Hf₀.₅Zr₀.₅O₂ with the monoclinic P21/c structure and 6.25% cationic substitution by Ge, epitaxially strained to the (001) plane of the polar phase at -3% biaxial strain, in its own lowest-energy orientation, single Hf₁₅Zr₁₅Ge₂O₆₄ SQS by LDA (remark: not checked against measurements) -> pseudocubic short-axis length 4.827 Å, b_pc (a_pc ≤ b_pc ≤ c_pc) 5.058 Å, largest pseudocubic lattice parameter 5.349 Å
non-polar orthorhombic (Pbcn) HfO2 with Co on 9.38% of the cation sites and compensating vacancies on 4.69% of the O sites, stress-free, one quasi-random Hf29Co3O61 cell by r2SCAN+rVV10 (remark: not checked against measurements) -> pseudocubic short-axis length 4.906 Å, b_pc (a_pc ≤ b_pc ≤ c_pc) 5.201 Å, largest pseudocubic lattice parameter 5.674 Å
Lu+Ta co-substituted ZrO₂ with the tetragonal P42/nmc structure (cation-site fractions: 12.5% Lu, 12.5% Ta), fully relaxed, single Zr₂₄Lu₄Ta₄O₆₄ SQS by HSE06 (remark: not checked against measurements) -> pseudocubic short-axis length 5.090 Å, b_pc (a_pc ≤ b_pc ≤ c_pc) 5.105 Å, largest pseudocubic lattice parameter 5.196 Å
baddeleyite-type (P21/c) Hf₀.₅Zr₀.₅O₂ with Al substituting 6.25% of the cations, dopant-compensating vacancies on 1.56% of the O sites and additional uncompensated vacancies on 3.12% of the O sites, fully relaxed, single Hf₁₅Zr₁₅Al₂O₆₁ SQS by PBEsol (remark: not checked against measurements) -> pseudocubic short-axis length 5.094 Å, b_pc (a_pc ≤ b_pc ≤ c_pc) 5.155 Å, largest pseudocubic lattice parameter 5.258 Å
Si-doped monoclinic (P21/c) ZrO₂ with 6.25% of the cation sites substituted, the dopants filling adjacent cation planes in turn, normal to the polar phase's c axis, no external stress, supercell composition Zr₃₀Si₂O₆₄ by r2SCAN+rVV10 (remark: not checked against measurements; the monoclinic phase is strongly distorted) -> pseudocubic short-axis length 5.126 Å, b_pc (a_pc ≤ b_pc ≤ c_pc) 5.140 Å, largest pseudocubic lattice parameter 5.378 Å
ZrO₂:Gd (18.8 cat%) in the monoclinic P21/c phase with compensating V_O on 4.69% of sites, fully relaxed, single Zr₂₆Gd₆O₆₁ SQS by LDA (remark: not checked against measurements) -> pseudocubic short-axis length 5.168 Å, b_pc (a_pc ≤ b_pc ≤ c_pc) 5.196 Å, largest pseudocubic lattice parameter 5.291 Å
Hf₀.₅Zr₀.₅O₂ in the orthorhombic Pbcn structure with 6.25% Ce substitution on the cation sublattice, epitaxially strained to the (001) plane of the polar phase at -3% biaxial strain, in its own lowest-energy orientation, single Hf₁₅Zr₁₅Ce₂O₆₄ SQS by r2SCAN+rVV10 (remark: not checked against measurements) -> pseudocubic short-axis length 4.915 Å, b_pc (a_pc ≤ b_pc ≤ c_pc) 5.112 Å, largest pseudocubic lattice parameter 5.779 Å
HfO₂ with the monoclinic P21/c structure and 25% cationic substitution by Ti, fully relaxed, single Hf₂₄Ti₈O₆₄ SQS by r2SCAN (remark: not checked against measurements) -> pseudocubic short-axis length 5.041 Å, b_pc (a_pc ≤ b_pc ≤ c_pc) 5.109 Å, largest pseudocubic lattice parameter 5.257 Å
t-ZrO₂:Pb (P42/nmc) with 3.12% Pb on the cation sublattice and 1.56% charge-compensating V_O on the O sublattice, fully relaxed, single Zr₃₁PbO₆₃ SQS by HSE06 (remark: not checked against measurements; the tetragonal cell is distorted, and is tetragonal only on average) -> pseudocubic short-axis length 5.096 Å, b_pc (a_pc ≤ b_pc ≤ c_pc) 5.103 Å, largest pseudocubic lattice parameter 5.240 Å
Hf₀.₅Zr₀.₅O₂:Ca (3.12 cat%) in the monoclinic P21/c phase with compensating V_O on 1.56% of sites, epitaxially strained to the (111) plane of the polar phase at +2% biaxial strain, in its own lowest-energy orientation, single Zr₁₆Hf₁₅CaO₆₃ SQS by LDA (remark: not checked against measurements) -> pseudocubic short-axis length 4.914 Å, b_pc (a_pc ≤ b_pc ≤ c_pc) 5.067 Å, largest pseudocubic lattice parameter 5.286 Å
Y+Ta co-substituted HfO₂ with the tetragonal P42/nmc structure (cation-site fractions: 3.12% Y, 3.12% Ta), fully relaxed, single Hf₃₀YTaO₆₄ SQS by HSE06 (remark: not checked against measurements; the tetragonal cell is distorted, and is tetragonal only on average) -> pseudocubic short-axis length 5.072 Å, b_pc (a_pc ≤ b_pc ≤ c_pc) 5.077 Å, largest pseudocubic lattice parameter 5.200 Å
(La, Nb):Hf₀.₅Zr₀.₅O₂, antipolar orthorhombic Pbca, La/(all cations) = 12.5%, Nb/(all cations) = 12.5%, fully relaxed, single Hf₁₂Zr₁₂La₄Nb₄O₆₄ SQS by r2SCAN+rVV10 (remark: not checked against measurements) -> pseudocubic short-axis length 5.079 Å, b_pc (a_pc ≤ b_pc ≤ c_pc) 5.132 Å, largest pseudocubic lattice parameter 5.280 Å
ZrO₂:Mg (3.12 cat%) in the monoclinic P21/c phase with compensating V_O on 1.56% of sites, epitaxially strained to the (001) plane of the polar phase at +3% biaxial strain, in its own lowest-energy orientation, single Zr₃₁MgO₆₃ SQS by PBEsol (remark: not checked against measurements) -> pseudocubic short-axis length 5.105 Å, b_pc (a_pc ≤ b_pc ≤ c_pc) 5.200 Å, largest pseudocubic lattice parameter 5.405 Å
non-polar orthorhombic (Pbcn) Hf0.5Zr0.5O2 with Sc on 6.25% of the cation sites, compensating vacancies on 1.56% of the O sites and uncompensated vacancies on 1.56% of the O sites, fully relaxed, single Hf₁₅Zr₁₅Sc₂O₆₂ SQS by r2SCAN (remark: not checked against measurements; an electronic state is unsure) -> pseudocubic short-axis length 4.961 Å, b_pc (a_pc ≤ b_pc ≤ c_pc) 5.227 Å, largest pseudocubic lattice parameter 5.706 Å
monoclinic (P21/c) ZrO2 with Mo on 6.25% of the cation sites and compensating vacancies on 3.12% of the cation sites, stress-free, one quasi-random Zr29Mo2O64 cell by HSE06 (remark: not checked against measurements) -> pseudocubic short-axis length 5.144 Å, b_pc (a_pc ≤ b_pc ≤ c_pc) 5.190 Å, largest pseudocubic lattice parameter 5.301 Å
non-polar orthorhombic (Pbcn) Hf0.5Zr0.5O2 with Y on 6.25% of the cation sites and Ta on 6.25% of the cation sites, stress-free, one quasi-random Hf14Zr14Y2Ta2O64 cell by PBEsol (remark: not checked against measurements) -> pseudocubic short-axis length 4.955 Å, b_pc (a_pc ≤ b_pc ≤ c_pc) 5.205 Å, largest pseudocubic lattice parameter 5.703 Å
tetragonal (P42/nmc) Hf₀.₅Zr₀.₅O₂ with uncompensated O vacancies on 3.12% of the O sites, fully relaxed, single Hf₁₆Zr₁₆O₆₂ SQS by r2SCAN (remark: not checked against measurements) -> pseudocubic short-axis length 5.070 Å, b_pc (a_pc ≤ b_pc ≤ c_pc) 5.071 Å, largest pseudocubic lattice parameter 5.202 Å
tetragonal P42/nmc HfO₂, in-plane lattice fixed to the polar phase's (101) plane at +2% biaxial strain, most stable orientation of this phase by LDA (remark: not checked against measurements; the tetragonal cell is distorted, and is tetragonal only on average) -> pseudocubic short-axis length 5.002 Å, b_pc (a_pc ≤ b_pc ≤ c_pc) 5.077 Å, largest pseudocubic lattice parameter 5.114 Å
antipolar orthorhombic (Pbca) ZrO2 with Y on 6.25% of the cation sites and compensating vacancies on 1.56% of the O sites, clamped to the polar phase's (001) plane at +1% biaxial strain, in its own lowest orientation, one quasi-random Zr30Y2O63 cell by PBEsol (remark: not checked against measurements) -> pseudocubic short-axis length 5.005 Å, b_pc (a_pc ≤ b_pc ≤ c_pc) 5.116 Å, largest pseudocubic lattice parameter 5.318 Å
Sc/Ta co-doped orthorhombic Pbcn ZrO₂ with 6.25% Sc and 6.25% Ta on the cation sites, fully relaxed, single Zr₂₈Sc₂Ta₂O₆₄ SQS by r2SCAN (remark: not checked against measurements) -> pseudocubic short-axis length 4.966 Å, b_pc (a_pc ≤ b_pc ≤ c_pc) 5.221 Å, largest pseudocubic lattice parameter 5.717 Å
ZrO₂:Er (6.25 cat%) in the monoclinic P21/c phase with compensating V_O on 1.56% of sites, epitaxially strained to the (001) plane of the polar phase at +2% biaxial strain, in its own lowest-energy orientation, single Zr₃₀Er₂O₆₃ SQS by PBEsol (remark: not checked against measurements) -> pseudocubic short-axis length 5.166 Å, b_pc (a_pc ≤ b_pc ≤ c_pc) 5.172 Å, largest pseudocubic lattice parameter 5.370 Å
(Al, Nb):Hf₀.₅Zr₀.₅O₂, antipolar orthorhombic Pbca, Al/(all cations) = 12.5%, Nb/(all cations) = 12.5%, fully relaxed, single Hf₁₂Zr₁₂Al₄Nb₄O₆₄ SQS by r2SCAN+rVV10 (remark: not checked against measurements) -> pseudocubic short-axis length 4.946 Å, b_pc (a_pc ≤ b_pc ≤ c_pc) 5.021 Å, largest pseudocubic lattice parameter 5.175 Å
Pca2₁ HfO₂ with 3.12% Ca on cation sites, compensated by vacancies on 1.56% of O sites, epitaxially strained to the (111) plane of the polar phase at -3% biaxial strain, in its own lowest-energy orientation, single Hf₃₁CaO₆₃ SQS by LDA (remark: not checked against measurements) -> pseudocubic short-axis length 4.944 Å, b_pc (a_pc ≤ b_pc ≤ c_pc) 4.963 Å, largest pseudocubic lattice parameter 5.120 Å
ZrO₂ with the monoclinic P21/c structure and 12.5% cationic substitution by Sn, fully relaxed, single Zr₂₈Sn₄O₆₄ SQS by r2SCAN (remark: not checked against measurements) -> pseudocubic short-axis length 5.153 Å, b_pc (a_pc ≤ b_pc ≤ c_pc) 5.193 Å, largest pseudocubic lattice parameter 5.358 Å
tetragonal (P42/nmc) phase of ZrO₂ with cation-site Gd on 3.12% of cation sites and anion-site F on 1.56% of anion sites, fully relaxed, single Zr₃₁GdO₆₃F SQS by PBEsol (remark: not checked against measurements) -> pseudocubic short-axis length 5.082 Å, b_pc (a_pc ≤ b_pc ≤ c_pc) 5.082 Å, largest pseudocubic lattice parameter 5.190 Å
titanium-doped ZrO₂, antipolar orthorhombic phase (Pbca), dopant concentration 6.25% of cation sites, epitaxially strained to the (001) plane of the polar phase at -2% biaxial strain, in its own lowest-energy orientation, single Zr₃₀Ti₂O₆₄ SQS by r2SCAN (remark: not checked against measurements) -> pseudocubic short-axis length 4.951 Å, b_pc (a_pc ≤ b_pc ≤ c_pc) 5.182 Å, largest pseudocubic lattice parameter 5.251 Å
m-HfO₂ (P21/c) with Zr on 75% of cation sites, arranged so the dopants fill neighbouring cation planes in turn, the planes normal to the polar phase's b axis, no external stress, supercell composition Zr₂₄Hf₈O₆₄ by r2SCAN -> pseudocubic short-axis length 5.143 Å, b_pc (a_pc ≤ b_pc ≤ c_pc) 5.214 Å, largest pseudocubic lattice parameter 5.321 Å
antipolar orthorhombic (Pbca) ZrO2 with Be on 6.25% of the cation sites and compensating vacancies on 3.12% of the O sites, stress-free, one quasi-random Zr30Be2O62 cell by r2SCAN+rVV10 (remark: not checked against measurements) -> pseudocubic short-axis length 5.050 Å, b_pc (a_pc ≤ b_pc ≤ c_pc) 5.102 Å, largest pseudocubic lattice parameter 5.226 Å
Ga+Ta co-substituted Hf₀.₅Zr₀.₅O₂ with the tetragonal P42/nmc structure (cation-site fractions: 12.5% Ga, 12.5% Ta), fully relaxed, single Hf₁₂Zr₁₂Ga₄Ta₄O₆₄ SQS by r2SCAN (remark: not checked against measurements; the tetragonal cell is distorted, and is tetragonal only on average) -> pseudocubic short-axis length 5.031 Å, b_pc (a_pc ≤ b_pc ≤ c_pc) 5.037 Å, largest pseudocubic lattice parameter 5.305 Å
Si:ZrO₂, tetragonal P42/nmc, 3.12% cation-site substitution with 1.56% O-site vacancies that are not charge-compensated, fully relaxed, single Zr₃₁SiO₆₃ SQS by HSE06 (remark: not checked against measurements) -> pseudocubic short-axis length 5.065 Å, b_pc (a_pc ≤ b_pc ≤ c_pc) 5.065 Å, largest pseudocubic lattice parameter 5.181 Å
vacancy-compensated Sr-doped Hf₀.₅Zr₀.₅O₂ in the antipolar Pbca structure, 9.38% Sr on cation sites, 4.69% V_O on O sites, fully relaxed, single Zr₁₅Hf₁₄Sr₃O₆₁ SQS by r2SCAN (remark: not checked against measurements) -> pseudocubic short-axis length 5.064 Å, b_pc (a_pc ≤ b_pc ≤ c_pc) 5.169 Å, largest pseudocubic lattice parameter 5.289 Å
baddeleyite-type (P21/c) HfO₂ with Sc substituting 6.25% of the cations, dopant-compensating vacancies on 1.56% of the O sites and additional uncompensated vacancies on 3.12% of the O sites, fully relaxed, single Hf₃₀Sc₂O₆₁ SQS by PBEsol (remark: not checked against measurements) -> pseudocubic short-axis length 5.096 Å, b_pc (a_pc ≤ b_pc ≤ c_pc) 5.166 Å, largest pseudocubic lattice parameter 5.254 Å